First-principles data

| Compound | System | Theory | Remark | Result |
|---|---|---|---|---|
| Cu(111) (clean surface) | ordered monolayer of the thiol C11H22S (R-SH → RS* + ½ H2, R = undec-10-enyl), packing density 3.64 molecules/nm², 1 per supercell | rev-vdW-DF2 | not checked against measurements; without the metal adatoms that real thiolates bind | energy change per molecule on reaction of the gas with the uncoated surface (negative if energy is released) -1.95 eV; area-normalised energy of reaction between the uncoated substrate and the vapour (negative when exothermic) -7.1 eV/nm² |
| pristine (1̄11) facet of monoclinic-phase ZrO₂ | ordered monolayer of the carboxylic acid C9H18O2 (R-COOH → RCOO* + H*, R = octyl, H* on a surface anion), packing density 4.51 molecules/nm², 2 per supercell | r2SCAN+rVV10 on rev-vdW-DF2 geometries | not checked against measurements | energy change per molecule on reaction of the gas with the uncoated surface (negative if energy is released) -2.70 eV |
| hydroxylated (0001) surface of α-Al₂O₃ with a bridging OH coverage of 15.3 per nm² | ordered monolayer of the aminosilane C10H17NSi (O-H* + R-SiMe2(NMe2) → O-SiMe2R* + HNMe2, R = phenyl), packing density 2.56 molecules/nm², 2 per supercell | optB88-vdW on rev-vdW-DF2 geometries | not checked against measurements | energy change per molecule on reaction of the gas with the uncoated surface (negative if energy is released) -0.60 eV |
| Pt(111) (clean surface) | ordered monolayer of the thiol C4H10S (R-SH → RS* + ½ H2, R = butyl), packing density 3.75 molecules/nm², 1 per supercell | rev-vdW-DF2 | not checked against measurements | energy change per molecule on reaction of the gas with the uncoated surface (negative if energy is released) -1.86 eV; area-normalised energy of reaction between the uncoated substrate and the vapour (negative when exothermic) -7.0 eV/nm²; work function of the surface without the monolayer 5.97 eV |
| W(110) (clean surface) | ordered monolayer of the phosphonic acid C11H25O3P (R-PO(OH)2 → RPO3H* + ½ H2, R = undecyl), packing density 4.04 molecules/nm², 2 per supercell | optB88-vdW on rev-vdW-DF2 geometries | not checked against measurements | energy change per molecule on reaction of the gas with the uncoated surface (negative if energy is released) -3.99 eV |
| H–Si(100)-2×1 (two H per dimer, one on each Si) | ordered monolayer of the alkene C13H27N (Si-H* + R-CH=CH2 → Si-CH2CH2R*, R = 11-aminoundecyl), packing density 3.38 molecules/nm², 2 per supercell | optB88-vdW on rev-vdW-DF2 geometries | not checked against measurements | energy change per molecule on reaction of the gas with the uncoated surface (negative if energy is released) -2.85 eV |
| clean Cu₂O(111) surface | ordered monolayer of the thiol C7H8S (R-SH → RS* + H*, R = benzyl, H* on a surface anion), packing density 4.84 molecules/nm², 3 per supercell | BEEF-vdW on rev-vdW-DF2 geometries | not checked against measurements; a non-stoichiometric surface may be more stable; the molecules pull a cation off the surface, and may etch it | energy change per molecule on reaction of the gas with the uncoated surface (negative if energy is released) -1.62 eV |
| bare monoclinic HfO2(-111) | ordered monolayer of the alcohol C4H10O (R-OH → RO* + H*, R = butyl, H* on a surface anion), 4.58 molecules per nm², 2 per cell | optB88-vdW on rev-vdW-DF2 geometries | not checked against measurements; protons moved, so the layer isn't quite the equation's product | energy change per molecule on reaction of the gas with the uncoated surface (negative if energy is released) -1.88 eV |
| Ru(0001) (clean surface) | ordered monolayer of the phosphonic acid C11H25O3P (R-PO(OH)2 → RPO3H* + ½ H2, R = undecyl), packing density 4.54 molecules/nm², 2 per supercell | r2SCAN+rVV10 on rev-vdW-DF2 geometries | not checked against measurements | energy change per molecule on reaction of the gas with the uncoated surface (negative if energy is released) -3.28 eV; work function of the surface without the monolayer 5.16 eV |
| Co(0001) (clean surface) | ordered monolayer of the phosphonic acid C8H19O3P (R-PO(OH)2 → RPO3* + H2, R = octyl), packing density 4.76 molecules/nm², 1 per supercell | rev-vdW-DF2 | not checked against measurements | energy change per molecule on reaction of the gas with the uncoated surface (negative if energy is released) -2.01 eV; area-normalised energy of reaction between the uncoated substrate and the vapour (negative when exothermic) -9.6 eV/nm²; work function of the surface without the monolayer 5.22 eV |
| bare Ir(111) | ordered monolayer of the phosphonic acid C12H27O3P (R-PO(OH)2 → RPO3H* + ½ H2, R = dodecyl), 3.93 molecules per nm², 1 per cell | rev-vdW-DF2 | not checked against measurements; a thicker slab probably binds a little more strongly | energy change per molecule on reaction of the gas with the uncoated surface (negative if energy is released) -2.25 eV; area-normalised energy of reaction between the uncoated substrate and the vapour (negative when exothermic) -8.8 eV/nm² |
| anatase-type TiO₂ with a clean exposed (101) plane | ordered monolayer of the carboxylic acid C5H10O2 (R-COOH → RCOO* + H*, R = butyl, H* on a surface anion), packing density 3.45 molecules/nm², 2 per supercell | r2SCAN+rVV10 on rev-vdW-DF2 geometries | not checked against measurements | energy change per molecule on reaction of the gas with the uncoated surface (negative if energy is released) -1.72 eV |
| Ag(111) (clean surface) | ordered monolayer of the phosphonic acid C18H39O3P (R-PO(OH)2 → RPO3H* + ½ H2, R = octadecyl), packing density 4.63 molecules/nm², 1 per supercell | BEEF-vdW on rev-vdW-DF2 geometries | not checked against measurements | energy change per molecule on reaction of the gas with the uncoated surface (negative if energy is released) -1.66 eV; work function of the surface without the monolayer 4.64 eV |
| bare wurtzite ZnO(10-10) | ordered monolayer of the thiol C18H38S (R-SH → RS* + H*, R = octadecyl, H* on a surface anion), packing density 3.98 molecules/nm², 2 per supercell | optB88-vdW on rev-vdW-DF2 geometries | not checked against measurements | energy change per molecule on reaction of the gas with the uncoated surface (negative if energy is released) -3.98 eV |
| pristine (001) facet of monoclinic-phase WO₃ | ordered monolayer of the sulfonic acid C12H26O3S (R-SO3H → RSO3* + H*, R = dodecyl, H* on a surface anion), packing density 3.69 molecules/nm², 2 per supercell | BEEF-vdW on rev-vdW-DF2 geometries | not checked against measurements; protons moved, so the layer isn't quite the equation's product | energy change per molecule on reaction of the gas with the uncoated surface (negative if energy is released) -1.50 eV |
| Mo(110) (clean surface) | ordered monolayer of the alkyne C10H18 (R-C≡CH → RCC* + ½ H2, R = octyl), packing density 3.58 molecules/nm², 1 per supercell | r2SCAN+rVV10 on rev-vdW-DF2 geometries | not checked against measurements | energy change per molecule on reaction of the gas with the uncoated surface (negative if energy is released) -4.36 eV; work function of the surface without the monolayer 4.76 eV |
| Ge(100)-(2×1), with one H on each dimer atom | ordered monolayer of the alkene C14H28 (Ge-H* + R-CH=CH2 → Ge-CH2CH2R*, R = dodecyl), 3.13 molecules per nm², 1 per cell | rev-vdW-DF2 | not checked against measurements | energy change per molecule on reaction of the gas with the uncoated surface (negative if energy is released) -2.32 eV; area-normalised energy of reaction between the uncoated substrate and the vapour (negative when exothermic) -7.2 eV/nm² |
| silanol-terminated alpha-quartz SiO₂(0001) (9.7 OH nm⁻², all geminal) | ordered monolayer of the aminosilane C22H49NSi (O-H* + R-SiMe2(NMe2) → O-SiMe2R* + HNMe2, R = octadecyl), packing density 1.95 molecules/nm², 2 per supercell | BEEF-vdW on rev-vdW-DF2 geometries | not checked against measurements | energy change per molecule on reaction of the gas with the uncoated surface (negative if energy is released) -1.67 eV |
| Au(111) (clean surface) | ordered monolayer of the thiol C2H6S (R-SH → RS* + ½ H2, R = ethyl), packing density 4.58 molecules/nm², 1 per supercell | optB88-vdW on rev-vdW-DF2 geometries | not checked against measurements; without the metal adatoms that real thiolates bind; without the herringbone reconstruction | energy change per molecule on reaction of the gas with the uncoated surface (negative if energy is released) -0.70 eV |
| bare TiN(100) | ordered monolayer of the carboxylic acid C9H18O2 (R-COOH → RCOO* + ½ H2, R = octyl), 4.48 molecules per nm², 2 per cell | BEEF-vdW on rev-vdW-DF2 geometries | not checked against measurements | energy change per molecule on reaction of the gas with the uncoated surface (negative if energy is released) -2.63 eV; work function of the surface without the monolayer 3.14 eV |